Computed values

| compound | system | functional | remark | result |
|---|---|---|---|---|
| Al on Ga's site with added F near the interface of amorphous Al2O3 on amorphous InGaZnO4 | 2.2 Å into the amorphous InGaZnO4 from interface 1 | HSE06 hybrid DFT | one site in one model; includes a wider rearrangement of the stack; not checked against measurements | binding energy (positive if bound) relative to a free F atom (charge +1 before and after) 2.44 eV; binding energy (positive if bound) relative to a free F atom (Fermi level at the VBM of amorphous InGaZnO4) 0.55 eV |
| regular Si-Si bond with added F near the interface of SiO2 on Si(001) | at a depth of 0.2 Å in amorphous SiO₂ from interface 2 | r2SCAN meta-GGA | one site in one model; not checked against measurements | binding energy (positive if bound) relative to a free F atom (Fermi level at the VBM of Si) 4.03 eV |
| oxygen vacancy with incorporated fluorine near the interface between amorphous HfO₂ and the amorphous InGaZnO₄ beneath it | at a depth of 0.0 Å in amorphous HfO₂ from interface 1 | HSE06 hybrid DFT | one site in one model; includes a wider rearrangement of the stack; not checked against measurements | binding energy (positive if bound) relative to a free F atom (charge +1 before and after) 5.90 eV |
| a Ge dangling bond (backed by three Ge) with added F near the interface of nitrided GeO2 on Ge(001) | 0.9 Å into the Ge from interface 1 | HSE06 hybrid DFT | one site in one model; the site was built around H, so may be tight; a lower structure may be missing; not checked against measurements | binding energy (positive if bound) relative to a free F atom (charge 0 before and after) 4.24 eV; binding energy (positive if bound) relative to a free F atom (Fermi level at the VBM of Ge) 4.24 eV; binding energy (positive if bound) relative to a free F atom (Fermi level at mid-gap of Ge) 3.92 eV; binding energy (positive if bound) relative to a free F atom (Fermi level at the CBM of Ge) 3.58 eV |
| Al replacing Ga, with added F, close to the interface of the a-SiO₂/a-InGaZnO₄ heterostructure, model no. 2 | at a depth of 6.4 Å in amorphous InGaZnO₄ from interface 1 | HISS | one site in one model; includes a wider rearrangement of the stack; an unsure charge correction; its depth differs with its charge; not checked against measurements | binding energy (positive if bound) relative to a free F atom (Fermi level at the VBM of amorphous InGaZnO4) 6.60 eV |
| Si dangling bond (backed by two Ge and one Si) with added F near the interface of HfO2/SiO2 on Si0.75Ge0.25(001) strained to Si | depth 0.6 Å in Si₀.₇₅Ge₀.₂₅, interface 4 = lower (001) Si₀.₇₅Ge₀.₂₅ face meeting SiO₂ | r2SCAN meta-GGA | one site in one model; the site was built around H, so may be tight; a lower structure may be missing; not checked against measurements | binding energy (positive if bound) relative to a free F atom (charge 0 before and after) 5.53 eV; binding energy (positive if bound) relative to a free F atom (Fermi level at the VBM of Si0.75Ge0.25) 5.53 eV; binding energy (positive if bound) relative to a free F atom (Fermi level at mid-gap of Si0.75Ge0.25) 5.52 eV; binding energy (positive if bound) relative to a free F atom (Fermi level at the CBM of Si0.75Ge0.25) 5.23 eV |
| a Ga dangling bond (backed by three N) with added F near the interface of SiO2 on the polar faces of GaN | 0.7 Å into the GaN from interface 1, the Ga face, (0001), of GaN against SiO2 | HISS | one site in one model; the site was built around H, so may be tight; a lower structure may be missing; not checked against measurements | binding energy (positive if bound) relative to a free F atom (charge 0 before and after) 5.39 eV; binding energy (positive if bound) relative to a free F atom (Fermi level at the VBM of GaN) 1.91 eV; binding energy (positive if bound) relative to a free F atom (Fermi level at mid-gap of GaN) 3.94 eV; binding energy (positive if bound) relative to a free F atom (Fermi level at the CBM of GaN) 5.39 eV |
| O vacancy–F complex near the amorphous Al₂O₃/bixbyite In₂O₃(001) interface | at a depth of 1.9 Å in amorphous Al₂O₃ from interface 1 | HISS | one site in one model; includes a wider rearrangement of the stack; a lower structure may be missing; not checked against measurements | binding energy (positive if bound) relative to a free F atom (Fermi level at the VBM of bixbyite In2O3) 1.42 eV; binding energy (positive if bound) relative to a free F atom (Fermi level at mid-gap of bixbyite In2O3) 3.19 eV; binding energy (positive if bound) relative to a free F atom (Fermi level at the CBM of bixbyite In2O3) 4.96 eV |
| N vacancy with added F near the interface of Al2O3 on GaN(0001) | Al₂O₃/GaN interface 1, gallium-polar (0001) orientation of the GaN, 1.5 Å into the GaN | r2SCAN meta-GGA | one site in one model; the defect moves or rebonds away from this site; includes a wider rearrangement of the stack; not checked against measurements | binding energy (positive if bound) relative to a free F atom (charge +2 before and after) 4.77 eV; binding energy (positive if bound) relative to a free F atom (charge +1 before and after) 3.19 eV; binding energy (positive if bound) relative to a free F atom (Fermi level at the VBM of GaN) 3.43 eV; binding energy (positive if bound) relative to a free F atom (Fermi level at mid-gap of GaN) 3.99 eV; binding energy (positive if bound) relative to a free F atom (Fermi level at the CBM of GaN) 4.30 eV |
| oxygen vacancy with incorporated fluorine near the interface between amorphous Al₂O₃ and the amorphous InGaZn₄O₇ beneath it | at a depth of 5.2 Å in amorphous Al₂O₃ from interface 1 | HSE06 hybrid DFT | one site in one model; a nearby site is lower; a lower state of another sort isn't counted; includes a wider rearrangement of the stack; a lower structure may be missing; not checked against measurements | binding energy (positive if bound) relative to a free F atom (Fermi level at the VBM of amorphous InGaZn4O7) 2.46 eV; binding energy (positive if bound) relative to a free F atom (Fermi level at mid-gap of amorphous InGaZn4O7) 3.70 eV; binding energy (positive if bound) relative to a free F atom (Fermi level at the CBM of amorphous InGaZn4O7) 4.93 eV |
| As DB (neighbors: 2 Ga, 1 In) with F added, close to the interface between Al₂O₃ and In₀.₅Ga₀.₅As(110) | depth 1.0 Å in In₀.₅Ga₀.₅As, interface 2 = lower (110) In₀.₅Ga₀.₅As face meeting Al₂O₃ | HSE06 hybrid DFT | one site in one model; the site was built around H, so may be tight; a lower structure may be missing; the passivant doesn't stay bonded at the defect; the defect moves or rebonds away from this site; its depth differs with its charge; not checked against measurements | binding energy (positive if bound) relative to a free F atom (charge -1 before and after) 2.95 eV |
| •Si≡C3 center with F added close to the interface of SiO₂ with (11̄00)-oriented 4H-SiC | site 0.3 Å into 4H-SiC from slab interface 1 | HISS | one site in one model; the site was built around H, so may be tight; a lower structure may be missing; not checked against measurements | binding energy (positive if bound) relative to a free F atom (charge 0 before and after) 6.50 eV; binding energy (positive if bound) relative to a free F atom (Fermi level at the VBM of 4H-SiC) 4.64 eV; binding energy (positive if bound) relative to a free F atom (Fermi level at mid-gap of 4H-SiC) 6.48 eV; binding energy (positive if bound) relative to a free F atom (Fermi level at the CBM of 4H-SiC) 6.27 eV |
| oxygen vacancy with incorporated fluorine near the interface between amorphous Al₂O₃ and the amorphous In₃GaZn₂O₈ beneath it | at a depth of 5.2 Å in amorphous Al₂O₃ from interface 1 | r2SCAN meta-GGA | one site in one model; a nearby site is lower; a lower state of another sort isn't counted; a lower structure may be missing; not checked against measurements | binding energy (positive if bound) relative to a free F atom (Fermi level at the VBM of amorphous In3GaZn2O8) 4.50 eV; binding energy (positive if bound) relative to a free F atom (Fermi level at mid-gap of amorphous In3GaZn2O8) 5.09 eV; binding energy (positive if bound) relative to a free F atom (Fermi level at the CBM of amorphous In3GaZn2O8) 5.68 eV |
| O vacancy with added F near the interface of orthorhombic Hf0.5Zr0.5O2(100) on amorphous SiO2 | 0.7 Å deep in the o-phase Hf₀.₅Zr₀.₅O₂, relative to interface 1 | HISS | one site in one model; not checked against measurements | binding energy (positive if bound) relative to a free F atom (charge +1 before and after) 7.03 eV; binding energy (positive if bound) relative to a free F atom (charge 0 before and after) 6.59 eV; binding energy (positive if bound) relative to a free F atom (Fermi level at the VBM of orthorhombic Hf0.5Zr0.5O2) 1.99 eV; binding energy (positive if bound) relative to a free F atom (Fermi level at mid-gap of orthorhombic Hf0.5Zr0.5O2) 5.21 eV; binding energy (positive if bound) relative to a free F atom (Fermi level at the CBM of orthorhombic Hf0.5Zr0.5O2) 6.59 eV |
| an O vacancy with added F near the interface of amorphous Al2O3 on amorphous SiO2 | 0.6 Å into the amorphous Al2O3 from interface 1 | r2SCAN meta-GGA | one site in one model; a lower structure may be missing; includes a wider rearrangement of the stack; an unsure charge correction; not checked against measurements | binding energy (positive if bound) relative to a free F atom (Fermi level at the VBM of amorphous Al2O3) 5.00 eV |
| oxygen vacancy with incorporated fluorine near the interface between amorphous HfO₂ and the amorphous InGaZn₄O₇ beneath it | at a depth of 1.8 Å in amorphous InGaZn₄O₇ from interface 1 | r2SCAN meta-GGA | one site in one model; a lower structure may be missing; not checked against measurements | binding energy (positive if bound) relative to a free F atom (Fermi level at the VBM of amorphous InGaZn4O7) 3.15 eV; binding energy (positive if bound) relative to a free F atom (Fermi level at mid-gap of amorphous InGaZn4O7) 3.81 eV; binding energy (positive if bound) relative to a free F atom (Fermi level at the CBM of amorphous InGaZn4O7) 4.47 eV |
| dangling bond on a Ge atom back-bonded to three Ge atoms, with F added, near the interface between HfO₂ and Ge(001) | 0.4 Å beneath the top (001) surface of Ge in contact with HfO₂, interface 1 | r2SCAN meta-GGA | one site in one model; the site was built around H, so may be tight; a lower structure may be missing; not checked against measurements | binding energy (positive if bound) relative to a free F atom (charge 0 before and after) 5.10 eV; binding energy (positive if bound) relative to a free F atom (Fermi level at the VBM of Ge) 5.02 eV; binding energy (positive if bound) relative to a free F atom (Fermi level at mid-gap of Ge) 4.89 eV; binding energy (positive if bound) relative to a free F atom (Fermi level at the CBM of Ge) 4.76 eV |
| trivalent silicon defect (bonded to two Si and one O) capped with F near the (001) Si/HfO₂ interface | 0.5 Å beneath the top (001) surface of Si in contact with HfO₂, interface 1 | r2SCAN meta-GGA | one site in one model; the site was built around H, so may be tight; a lower structure may be missing; not checked against measurements | binding energy (positive if bound) relative to a free F atom (charge 0 before and after) 6.25 eV; binding energy (positive if bound) relative to a free F atom (Fermi level at the VBM of Si) 6.25 eV; binding energy (positive if bound) relative to a free F atom (Fermi level at mid-gap of Si) 6.25 eV; binding energy (positive if bound) relative to a free F atom (Fermi level at the CBM of Si) 6.25 eV |
| a Ge dangling bond (backed by two Ge and one O) with added F near the interface of Al2O3 on Ge(001) | 0.2 Å into the Ge from interface 2, the lower (001) face of Ge against Al2O3 | r2SCAN meta-GGA | one site in one model; the site was built around H, so may be tight; a lower structure may be missing; not checked against measurements | binding energy (positive if bound) relative to a free F atom (charge 0 before and after) 4.32 eV; binding energy (positive if bound) relative to a free F atom (Fermi level at the VBM of Ge) 4.26 eV; binding energy (positive if bound) relative to a free F atom (Fermi level at mid-gap of Ge) 4.13 eV; binding energy (positive if bound) relative to a free F atom (Fermi level at the CBM of Ge) 4.00 eV |
| Ge dangling bond (backed by two Si and one Ge) with added F near the interface of SiO2 on relaxed Si0.25Ge0.75(001) | 0.9 Å from interface 1 on the Si₀.₂₅Ge₀.₇₅ side | r2SCAN meta-GGA | one site in one model; the site was built around H, so may be tight; a lower structure may be missing; not checked against measurements | binding energy (positive if bound) relative to a free F atom (charge 0 before and after) 5.03 eV; binding energy (positive if bound) relative to a free F atom (Fermi level at the VBM of Si0.25Ge0.75) 5.03 eV; binding energy (positive if bound) relative to a free F atom (Fermi level at mid-gap of Si0.25Ge0.75) 4.80 eV; binding energy (positive if bound) relative to a free F atom (Fermi level at the CBM of Si0.25Ge0.75) 4.57 eV |
| an O vacancy with added F near the interface of amorphous Al2O3 on β-Ga2O3(-201) | 1.1 Å into the amorphous Al2O3 from interface 1 | HSE06 hybrid DFT | one site in one model; a lower structure may be missing; not checked against measurements | binding energy (positive if bound) relative to a free F atom (Fermi level at the VBM of β-Ga2O3) 3.35 eV; binding energy (positive if bound) relative to a free F atom (Fermi level at mid-gap of β-Ga2O3) 5.45 eV |
| oxygen vacancy with incorporated fluorine near the interface between amorphous HfO₂ and the amorphous SiO₂ beneath it | at a depth of 0.3 Å in amorphous HfO₂ from interface 1 | r2SCAN meta-GGA | one site in one model; not checked against measurements | binding energy (positive if bound) relative to a free F atom (charge 0 before and after) 4.72 eV; binding energy (positive if bound) relative to a free F atom (Fermi level at the CBM of amorphous HfO2) 7.43 eV |
| F-decorated O vacancy close to the interface of Si₄O₅N₂ on Si(001) | at a depth of 0.3 Å in amorphous Si₄O₅N₂ from interface 1 | HSE06 hybrid DFT | one site in one model; not checked against measurements | binding energy (positive if bound) relative to a free F atom (charge 0 before and after) 4.40 eV; binding energy (positive if bound) relative to a free F atom (Fermi level at mid-gap of Si) 4.40 eV; binding energy (positive if bound) relative to a free F atom (Fermi level at the CBM of Si) 4.63 eV |